Computed values

We ran r²SCAN+rVV10 on an unsupported (010) nanosheet comprising 6 cationic layers of antipolar Pbca-Hf0.5Zr0.5O2 (hkl for a 10.0 × 5.2 × 5.1 Å cell, Hf/Zr planes alternating, 2 × (O → NH) per face per 51 Å²) (remark: not checked against measurements; sensitive to the arrangement of H) and found that its layer-averaged cation Bader charge (cation layer 1, numbered from the side with the higher vacuum level) is 2.56 e, its layer-averaged cation Bader charge (cation layer 2, numbered from the side with the higher vacuum level) is 2.64 e, its layer-averaged cation Bader charge (cation layer 3, numbered from the side with the higher vacuum level) is 2.67 e, its layer-averaged cation Bader charge (cation layer 4, numbered from the side with the higher vacuum level) is 2.67 e, its layer-averaged cation Bader charge (cation layer 5, numbered from the side with the higher vacuum level) is 2.64 e and its layer-averaged cation Bader charge (cation layer 6, numbered from the side with the higher vacuum level) is 2.56 e. When a freestanding (101)-oriented nonpolar Pbcn HfO2 thin film with a thickness of 8 cation layers (2 adsorbed H2O per face per 41 Å² surface unit cell, indices based on a 4.9 × 5.7 × 5.2 Å unit cell) is calculated with r²SCAN+rVV10 (remark: not checked against measurements), the mean Bader charge of the cations in cation layer 1, counted inward from the surface and averaged over the two faces is 2.64 e, the mean Bader charge of the cations in cation layer 2, counted inward from the surface and averaged over the two faces is 2.69 e, the mean Bader charge of the cations in cation layer 3, counted inward from the surface and averaged over the two faces is 2.67 e and the mean Bader charge of the cations in cation layer 4, counted inward from the surface and averaged over the two faces is 2.67 e. When a (010)-cut slab of θ-Al2O3 (C2/m) with 10 cationic layers and vacuum on both sides (3 adsorbed HF per face per 64 Å² surface unit cell, indices based on a 11.8 × 2.9 × 5.6 Å unit cell) is calculated with r²SCAN+rVV10 (remark: not checked against measurements), the mean Bader charge of the cations in cation layer 1, counted inward from the surface and averaged over the two faces is 2.50 e, the mean Bader charge of the cations in cation layer 2, counted inward from the surface and averaged over the two faces is 2.51 e, the mean Bader charge of the cations in cation layer 3, counted inward from the surface and averaged over the two faces is 2.50 e, the mean Bader charge of the cations in cation layer 4, counted inward from the surface and averaged over the two faces is 2.50 e and the mean Bader charge of the cations in cation layer 5, counted inward from the surface and averaged over the two faces is 2.50 e. We ran r²SCAN+rVV10 on an isolated slab with 5 metal-atom layers built from bulk Fm-3m ZrO2 in the (111) orientation (double-sided HF adsorption, 1 per side per 45 Å² cell) (remark: not checked against measurements; the film left that phase as it relaxed, and what it became depends on the search) and found that its mean Bader charge of the cations in cation layer 1, counted inward from the surface and averaged over the two faces is 2.68 e, its mean Bader charge of the cations in cation layer 2, counted inward from the surface and averaged over the two faces is 2.69 e and its mean Bader charge of the cations in cation layer 3, counted inward from the surface and averaged over the two faces is 2.69 e.